Calculated properties

tetragonal InNaO in P4/mmm | PBE | mean atomic volume: 17.6 Å^3/atom
rhombohedral ordered Ge0.2Si0.8C in R3m | SCAN (remark: doubtful: it includes the strain energy of another functional's geometry) | formation energy from the elements: 0.57 eV/atom